Simulation summary

When a neutral Sc-on-Zn antisite (ScZn) in ScCoPdZn in F$\bar{4}$3m, #216 (simulation box of 32 atoms) is calculated with PBEsol, the electronic density of states near the Fermi level (within about 0.4 eV) is 0.539 states/eV per atom.
We ran HSE06 on the (001) surface of RuRh5Al6 in Immm (12.6 Å film) and found that its electronic density of states near the Fermi level (within about 0.2 eV) is 0.245 states/eV per atom.
When SrCa$_{3}$Ag$_{3}$Pd in Pmm2, #25 is calculated with MACE-MPA-0 (machine-learned potential), the Hill-averaged shear modulus G$_{H}$ is 16.38 GPa, the isotropic Young's modulus in the Voigt–Reuss–Hill (VRH) scheme is 42.08 GPa, the Γ-point frequency of the computational cell's topmost phonon branch is 168.6 1/cm, the E$_{mix}$ (ref. SrCa$_{3}$Pd$_{4}$ and SrCa$_{3}$Ag$_{4}$, both P4/mmm) is 2.157 meV/atom, the ν (Hill average) is 0.284 and the isotropic aggregate V$_{P}$ is 3.264 km/s.
When Nb$_{2}$Co$_{2}$In in P4/mbm, #127 is calculated with PET-OMat-S (machine-learned potential) (remark: without LO-TO splitting), the highest Γ-point phonon frequency is 279 1/cm.
We ran PBEsol on Li2CuSbS4 in Pc and found that its directionally averaged hole effective mass (harmonic mean) is 0.796 m_e and its E$_{mix}$ (ref. Cu$_{3}$SbS$_{4}$ and Li$_{3}$SbS$_{4}$, both Pmn21) is 0.520 meV/atom.
We ran PBEsol on Zr$_{4}$Fe$_{2}$As$_{3}$ in Amm2, #38 and found that its ν (Hill average) is 0.285, its isotropic aggregate V$_{P}$ is 5.696 km/s, its v$_{t}$ (polycrystal) is 3.123 km/s and its Debye temperature derived from elastic moduli is 407.8 K.
When In at the Cu position (InCu) in delafossite YCuO$_{2}$ in R$\bar{3}$m, #166 (substituted fraction x = 1/13) is calculated with SG4, the theoretical largest E$_{g}$ near the Fermi energy is 1.274 eV and the theoretical ε(lowest unoccupied) − ε(highest occupied) is 1.274 eV. In experiments on undoped YCuO2 (phase not stated), the optical gap is 3.5 eV.
We ran SCAN+rVV10 on Si substituting for C in Ta3Al2C in P4132 (1 in 4) and found that its substitutional energy is 2.6 eV.
When Sr$_{4}$Ir$_{2}$Cd$_{3}$In in Cm, #8 is calculated with MACE-MPA-0 (machine-learned potential), the v$_{t}$ (polycrystal) is 1.529 km/s and the Debye temperature derived from elastic moduli is 165.3 K.
When SrCuBi(11$\bar{2}$0) in P$\bar{6}$m2, #187 (18.2 Å thick film) is calculated with HSE06 (remark: doubtful: it includes the strain energy of another functional's geometry), the specific surface energy is 0.7 J/m².
We ran HSE06 on Li at the Au position (LiAu) in SrAuSi in P$\bar{6}$m2, #187 (substituted fraction x = 1/8) and found that its electronic density of states near the Fermi level (within about 0.4 eV) is 0.442 states/eV per atom.
When CoPt$_{2}$Cu(100) in I4/mmm, #139 (5.7 Å thick film) is calculated with PBEsol, the electronic density of states near the Fermi level (within about 0.2 eV) is 1.457 states/eV per atom, the spin polarization near the Fermi level is -58.29 % and the largest atomic spin magnetic moment is 2.034 μ_B.
When Ta at the Nb position (TaNb) (site 1 of 2) in Nb$_{4}$B$_{2}$SnAs in P$\bar{6}$m2, #187 (substituted fraction x = 1/16) is calculated with HSE06, the electronic density of states near the Fermi level (within about 0.4 eV) is 0.281 states/eV per atom.
When AlSnS$_{2}$(100) in I4/mcm, #140 (3.9 Å thick film) is calculated with LDA, the work function Φ is 5.1 eV.
When LaAlGe$_{2}$ in P$\bar{3}$m1, #164 is calculated with HSEsol, the electronic density of states near the Fermi level (within about 0.4 eV) is 0.284 states/eV per atom, the Hill-averaged shear modulus G$_{H}$ is 35.39 GPa, the isotropic Young's modulus in the Voigt–Reuss–Hill (VRH) scheme is 91.99 GPa, the stiffness matrix element C11 is 117.7 GPa, the stiffness matrix element C12 is 63.40 GPa and the stiffness matrix element C13 is 50.03 GPa.
When ZrPt$_{3}$S$_{2}$Se$_{6}$ in P3m1, #156 is calculated with GFN1-xTB (tight binding), the electronic density of states near the Fermi level (within about 0.4 eV) is 0.493 states/eV per atom.
We ran MACE-MPA-0 (machine-learned potential) on CsKPdH2 in I4mm and found that its lowest optical-branch frequency at the BZ center (negative for an imaginary mode) is 34.72 1/cm.
When a sheet of Sc2BiSbTe6 in Pm (1 layer) is calculated with HSE06+D3 (remark: doubtful), the electron affinity is 3.4 eV.
We ran SG4 on a neutral vacancy on the Al sublattice (VAl) in Zr$_{5}$AlSn$_{2}$ in C2/c, #15 (pure-element reservoirs, 32-atom supercell) (remark: doubtful: it includes the strain energy of another functional's geometry) and found that its defect formation energy is 3.8 eV.
When WCr(110) in Pm$\bar{3}$m, #221 (6.4 Å thick film) is calculated with PET-OMat-S (machine-learned potential), the specific surface energy is 3.3 J/m².
We ran SOGGA11 on Cs$_{5}$AuAs$_{2}$ in R$\bar{3}$m, #166 and found that its bulk modulus is 8 GPa.
We ran r2SCAN on ScNi$_{4}$Au in F$\bar{4}$3m, #216 and found that its electronic density of states near the Fermi level (within about 0.4 eV) is 1.007 states/eV per atom.
We ran PBEsol on MgNiO3 in R-3 and found that its mean atomic volume is 9 Å3/atom.
When a (11$\bar{2}$0)-cut slab of SrHgO$_{2}$ (~12 Å thick, outermost Hg replaced by Cd) is calculated with HSE06, the electron affinity is 1.8 eV.
We ran HISS on TiWO$_{5}$(010) in Cm, #8 (3.8 Å thick film) and found that its theoretical E$_{g}$ (direct) is 5.114 eV.
When Co$_{2}$PtNi$_{3}$(010) in Amm2, #38 (5.1 Å thick film) is calculated with PBEsol, the theoretical band gap is 0.0 eV.
When the (100) face of RbLi₂F₃ in Immm (thickness t = 7.7 Å) is calculated with mBEEF, the electron affinity is 0.9 eV.
We ran PBEsol on a neutral vacancy on the Sr sublattice (VSr) in Sr$_{2}$ZnGa$_{4}$Al$_{3}$ in P$\bar{4}$m2, #115 (pure-element reservoirs, 30-atom supercell) and found that its defect formation energy is 3.1 eV.
We ran HSE06 on the (001) surface of Pd2B in Pnnm (6.2 Å film) (remark: doubtful) and found that its electronic density of states near the Fermi level (within about 0.2 eV) is 0.305 states/eV per atom.
We ran r2SCAN on Sn at the Al position (SnAl) (site 2 of 2) in ordered Ga$_{0.4}$Al$_{0.6}$N in Imm2, #44 (substituted fraction x = 1/15) and found that its substitutional energy is 5.7 eV.
When the (010) surface of YAu6Al in C2/m (4.3 Å film) is calculated with r2SCAN, the work function Φ is 4.6 eV.
When Al$_{2}$GaP$_{2}$As(010) in Imm2, #44 (5.9 Å thick film) is calculated with HSE06@PBE, the electron affinity is 4.8 eV.